Computed values

Within HISS, V_O with added F near the a-Al₂O₃/a-InGaZn₄O₇ interface (6.4 Å into the a-InGaZn₄O₇ from interface 1) (remark: one site in one model; shallow levels aren't counted) is found to have a charge state stable throughout the band gap of amorphous InGaZn₄O₇ of 1 e.
The Oᵢ–Si_{Ga} pair in β-Ga₂O₃ in C2/m (+1 charge state, on the gallium site coordinated by 4 O at 1.84 to 1.87 Å and the oxygen site coordinated by 3 Ga at 1.84 to 1.94 Å) was studied in r2SCAN, where its partial charge q from Bader analysis of one Ga atom 3.0 Å away from the defect center, the higher in signed value of 2 types there equals 2.00 e, its 2-atom average of the Ga net atomic charge (Bader) at 3.2 Å from the defect center equals 2.00 e, its 2-atom average of the Ga net atomic charge (Bader) at 3.7 Å from the defect center equals 1.91 e, its Bader charge on a single O atom at 3.8 Å from the defect centre equals -1.30 e and its Bader charge on a single Ga atom at 3.9 Å from the defect centre equals 2.00 e.
Within r2SCAN+rVV10, dimethylaluminium chloride adsorbed on adsorbate-free Cu₂O(111) (molecular adsorption, coverage 0.81 nm⁻²) (remark: the surface is metastable, as it has a lower form; at best metastable, as a reacted form is lower in r2SCAN+rVV10) is found to have an adsorbate charge state from Bader charge analysis (net charge, electron gain negative) of 0.30 e and a VL shift upon adsorption of -0.36 eV.
the SnCl + I channel of gas-phase SnClI dissociation was studied in CCSD(T)//ωB97X-D3(BJ) (remark: not checked against measurements), where its bond dissociation energy D_0 equals 2.65 eV.
Within HSE06 on r2SCAN+rVV10 geometries, polar orthorhombic (Pca21) Hf0.5Zr0.5O2 with Ga on 12.5% of the cation sites and compensating vacancies on 3.12% of the O sites (stress-free, one quasi-random Hf14Zr14Ga4O62 cell, uniform polarization reversal through the tetragonal structure) (remark: not checked against measurements; the tetragonal structure is distorted; the reversed state isn't stable) is found to have a barrier for reaching the tetragonal structure of 12.0 meV per formula unit.
Within r2SCAN+rVV10//rev-vdW-DF2, ZnBr2 in I41/acd (remark: not checked against measurements) is found to have an E_f (from solid Zn and Br₂ gas) of -1.22 eV per atom.
the gas-phase dissociative electron attachment e⁻ + Mo(NMe2)4 → Mo(NMe2)3 + NMe2⁻ was studied in ωB97M-V//ωB97X-D3(BJ) (remark: not checked against measurements), where its reaction threshold energy from thermochemistry at 0 K equals 2.50 eV.
Within PBEsol, the band of the As-H stretch of AsH2 bonded to Si (the higher in wavenumber of 2 such; one mode per cell) at the reacting site after the step AsH3(g) → AsH2* + H* (at the two atoms of one dimer (bare Si and bare Ge)) on clean Si(001)-2×1 (2.4 nm² cell) (remark: not checked against measurements; the product may have lower forms) is found to have a surface-normal component of the infrared intensity per cell of 2.8 km/mol.
Within r2SCAN+rVV10//rev-vdW-DF2, the Langmuir–Hinshelwood step H₂O* + Br* → HBr* + OH* on the (110) surface of Mo precovered with 6.2 Br per nm² (lateral cell area: 1.12 nm²) (remark: not checked against measurements) is found to have an energy change of the surface reaction, each species adsorbed on its own of 1.16 eV.
Within r2SCAN, the C_{Ti} defect in cubic TiSrO₃ in Pm3̄m is found to have a Q_Bader(C), q = +4 of 2.30 e and a Q_Bader(C), q = 0 of 2.31 e.
Within LAK on r2SCAN geometries, a Ga atom (neighbours O at 1.82, 1.88 and 1.90 Å; nearest metal Zn at 2.80 Å; 3.0 Å from the defect) with the most spin in its sphere at an O vacancy holding one H (charge 0; as H on metal; the missing O was bonded to 2 Ga and 1 Zn; nearest metals Ga at 1.9 Å, Zn at 2.5 Å, Ga at 2.9 Å, Ga at 3.0 Å and In at 3.6 Å) in amorphous InGaZnO4 (remark: not checked against measurements; a learned potential made the glass; the isotropic part lacks core polarization; this form is never the stable one in HSE06) is found to have an isotropic average Tr(A)/3 of the ⁶⁹Ga hyperfine tensor of 2261 MHz, a smallest-magnitude principal value of the ⁶⁹Ga hyperfine tensor of 2180 MHz, a principal ⁶⁹Ga hyperfine coupling constant of intermediate magnitude of 2183 MHz and a ⁶⁹Ga hyperfine principal value (largest in magnitude) of 2421 MHz.
The reaction NH2* → NH* + H* (decomposition of an adsorbed fragment; the group's H moves to a surface N atom that is three or more bonds from its site, and its N atom bonds to a surface Al atom that is two bonds from its site) at two bonded surface atoms (Al-NH2 and N-H) on otherwise clean AlN(11-20) (lateral cell size 1.07 nm²) was studied in r2SCAN+rVV10 (remark: this method missed its lab check on barriers), where its activation energy equals 1.79 eV and its backward energy barrier equals 0.18 eV.
The reaction aniline → NHPh* + H* (by N-H scission) on amorphous MoO₃ with 4.1 OH/nm² (model of the native oxide on Mo) (slab cell with a surface area of 1.46 nm²) was studied in optB88-vdW//r2SCAN+rVV10 (remark: r2SCAN+rVV10 missed its lab check on barriers; a spin crossing wasn't calculated; its electronic state is in doubt; one patch of a glass that a learned potential made; the path was followed in a higher electronic state), where its transition-state energy relative to the separated reactants equals 0.26 eV.
The reaction MoOCl4 → MoOCl3* + Cl* at a full inhibitor layer of (dimethylamino)trimethylsilane (bound by SiMe3(NMe2) → SiC5H14N* + ½ H2; 2.0 per nm²) on bare W(110) slab (supercell area 1.48 nm², p_gas = 10 Pa) was studied in transition-state theory on optB88-vdW//r2SCAN+rVV10 (remark: not checked against measurements; other bonds change too; the inhibitors move aside, over an unknown barrier; with estimated vibrations), where its log10 of the reverse rate constant in s⁻¹ at 400 °C equals 8.3.
Within PBEsol, Ir₈₀Si₂₀ as a non-crystalline solid (from a melt-quench simulation) (remark: a learned potential made the glass) is found to have a density of 18.6 g/cm³.
Within PBEsol ΔSCF on r2SCAN+rVV10 geometries, a Si atom (bonded to H and 3 N) of intact adsorbed SiH(NMe2)3 on Ru(0001) (clean surface) (at a coverage of 0.99/nm²) (remark: its lab check passed, but had no case like this; at best metastable, as a reacted form is lower) is found to have a Si 2p3/2 core-level binding energy (CLBE, Fermi-level reference, aligned to one measured peak) of 102.03 eV.
Within rev-vdW-DF2//r2SCAN+rVV10, tricarbonyl(trimethylenemethane)ruthenium adsorbed on a full inhibitor layer of 1,3-dimethylimidazol-2-ylidene (bound by IMe → C5H7N2* + ½ H2; 3.4 per nm²), less one molecule per cell, on bare Cu(111) (1.48 nm² cell) (remark: not checked against measurements) is found to have a molecular adsorption energy (negative if bound) of -0.42 eV.
Within PBE0-D3(BJ)//ωB97X-D3(BJ), the gas-phase ligand exchange Ir(MeCp)(chd) + AlH3 → IrH(chd) + AlH2(MeCp) (chd: 1,3-cyclohexadiene) (remark: not checked against measurements) is found to have a TS enthalpy at 298 K relative to separated reactants (singlet pathway, step 1 of 2) of 16.0 kJ/mol.
Within r2SCAN+rVV10, a cluster of 5 Rh atoms on a single layer of 1T-SnS₂ (before reaction with the surface) (remark: this method missed its lab check; a much lower form may have been missed; rests on an intact structure that is metastable against reacting with the surface; the flat form isn't level) is found to have an energy of the heaped or upright form less the flat-lying form of -1.29 eV.
The Si_{N} defect in wurtzite GaN in P6₃mc (lowest-energy configuration for each charge state) was studied in HSE06 (remark: not checked against measurements), where its V_rel (q = 0) equals 17.4 Å^3, its slope of the defect formation energy versus biaxial strain in the (001) plane (tensile positive) for charge state 0 equals -275 meV/%, its minimum ∂E_form/∂ε over orientations, uniaxial tension along [100] with lateral relaxation, charge state 0 equals -136 meV/% and its highest slope of formation energy vs. tensile strain among defect orientations, uniaxial stress along [100], charge 0 equals -72 meV/%.
Within HSE06 (relaxed in HSE06), O interstitial in amorphous In-Ga-Zn-O (In:Ga:Zn = 1:2:1) (at a site where it rests at charge 0 as a peroxide ion, with O bonded to Zn at 2.00 Å, Zn at 2.03 Å, Zn at 2.14 Å, and O bonded to Ga at 2.03 Å, Fermi level at the conduction band minimum, against ½O2) (remark: a learned potential made the glass; not checked against measurements, and a related check on crystals missed; one site in one model) is found to have an E_form, charge state 0 of 0.89 eV, an E_form, charge state -1 of 0.50 eV and an E_form, charge state -2 of -1.26 eV.
the gas-phase reaction TaCl4(acac) → TaCl3(acac) + Cl (acac: acetylacetonato) was studied in a collision-limit estimate on ωB97M-V//PBE0-D3(BJ) (remark: not checked against measurements), where its log₁₀ of the upper-bound high-pressure-limit rate coefficient in s⁻¹ at 200 °C equals -24.4, its log₁₀ of the upper-bound high-pressure-limit rate coefficient in s⁻¹ at 300 °C equals -17.1 and its log₁₀ of the upper-bound high-pressure-limit rate coefficient in s⁻¹ at 400 °C equals -12.0.
An H atom (neighbours Ga at 1.60 Å (which has 3 O), Zn at 2.04 Å (3 O); nearest O at 2.65 and 2.77 Å) at an O vacancy holding one H (charge -1; as H on metal; the missing O was bonded to 1 In, 1 Ga and 2 Zn; nearest metals Ga at 1.7 Å, Zn at 2.1 Å, In at 2.5 Å, Zn at 2.9 Å and Zn at 3.5 Å) in In-Ga-Zn oxide (amorphous, 4:2:3 metal atomic ratio) was studied in HSE06 on r2SCAN geometries (remark: such values missed their lab check, which had only other elements; a learned potential made the glass; it may ionize in a larger cell; metals trap two of the electrons, and in HSE06 such forms are almost never as stable as charge +1), where its C_Q(²H) equals 0.067 MHz and its η_Q equals 0.20.
Within harmonic transition-state theory on optB88-vdW//rev-vdW-DF2, the bond scission of adsorbed C₂H₅ that gives C₂H₄* and H* on iridium (211) (remark: the same calculation in rev-vdW-DF2 missed its lab check on barriers) is found to have a log10(k_f/s⁻¹) at 200 °C of 10.0, a log10(k_f/s⁻¹) at 300 °C of 10.6, a log10(k_f/s⁻¹) at 400 °C of 11.0 and a log10 of the reverse rate constant in s⁻¹ at 300 °C, per site at unit coverages of 4.3.